Computed values

Ru(0001), with a quarter layer of O in hcp hollows (2×2), reaction Ru(EtCp)2 → C14H17Ru* + H* (by C-H scission, on the surface's metal atoms; Ru(EtCp)2 = bis(ethylcyclopentadienyl)ruthenium), 1.01 nm² cell, gas at 10 Pa by transition-state theory on r²SCAN+rVV10 (remark: this method missed its lab check on sticking probabilities; assumes that the H is carried off; crowded by its periodic images) => base-10 logarithm of the per-site net rate in s⁻¹ at 150 °C, assuming no competing reactions 4.2, base-10 logarithm of the per-site net rate in s⁻¹ at 250 °C, assuming no competing reactions 4.1, base-10 logarithm of the per-site net rate in s⁻¹ at 350 °C, assuming no competing reactions 4.1, base-10 logarithm of the per-site net rate in s⁻¹ at 450 °C, assuming no competing reactions 4.1
Si(100)-(2×1), with one H on each dimer atom, reaction Si-H* + Ru(PhEt)(Et-chd) → Si-Ru(PhEt)(Et-chd·H)* (Ru(PhEt)(Et-chd) = (1-ethyl-1,4-cyclohexadiene)(ethylbenzene)ruthenium), 1.18 nm² cell by rev-vdW-DF2//r²SCAN+rVV10 (remark: r2SCAN+rVV10 missed its lab check on barriers; a lower path may exist; crowded by its periodic images) => activation barrier relative to the adsorbed state 1.33 eV, apparent activation energy relative to the separated reactants 0.71 eV
Cl adatom layer on the Si/Ti-terminated TiSi2(131) slab (Strukturbericht C54, bulk lattice parameters a < b < c), in-plane cell area 1.11 nm² by rev-vdW-DF2 (remark: not checked against measurements; the surface itself rearranges; at best metastable in rev-vdW-DF2; a forced packing, past saturation) => average formation energy per adsorbate at a coverage of 11.8 nm⁻², relative to gas-phase Cl2 -1.64 eV
CH3CH(CH3)O(a) → CH3C(CH3)O(a) + H(a) on the W(110) facet by RPBE//rev-vdW-DF2 (remark: not checked against measurements) => energy change of the surface reaction, each species adsorbed on its own 0.04 eV
isolated Nb atom on defective free-standing ML GaS (one V_S, upper face), at its adsorption site for approach from above, sheet supercell of 63 atoms by r²SCAN+rVV10 => HOMO energy relative to the vacuum level on the atom's side -5.41 eV, LUMO level, with the atom-side vacuum level as zero -4.07 eV
hydroxylated monoclinic HfO2(-111), with 2.3 terminal OH and 2.3 bridging OH per nm², aniline adsorbed, 1.31 nm² cell by transition-state theory on optB88-vdW//r²SCAN+rVV10 (remark: not checked against measurements) => Arrhenius activation energy of molecular desorption at 250 °C 1.53 eV, log10[k_des,mol (s⁻¹)] at 150 °C -0.2, log10[k_des,mol (s⁻¹)] at 250 °C 3.3, log10[k_des,mol (s⁻¹)] at 350 °C 5.7, log10[k_des,mol (s⁻¹)] at 450 °C 7.4
NiSi [Pnma], W migration by the vacancy mechanism, on Ni's site, paired with a vacancy of Ni, axes b < a < c by PBEsol on r²SCAN geometries (remark: not checked against measurements; activation energies built on it missed their lab check) => diffusion barrier along [010] 1.99 eV, upper bound on the barrier to 3D long-range migration, Em 2.60 eV, energy of the highest solute–vacancy exchange transition state above the lowest-energy solute–vacancy pair 1.87 eV
the gas-phase protolysis Ir(MeCp)(cod) + HCl → Ir(cod)Cl + MeCpH, MeCpH: 1-methylcyclopentadiene, cod: 1,5-cyclooctadiene by ωB97X-D3(BJ) => Ir–C bond distance (reacting bond, first reactant) 2.20 angstrom, Mayer bond order of the first reactant's reacting iridium–carbon bond 1.95, Ir Hirshfeld charge (first reactant) 0.19 e, H–Cl bond length (reacting bond, second reactant) 1.28 angstrom, Mayer bond order of the second reactant's reacting hydrogen–chlorine bond 0.99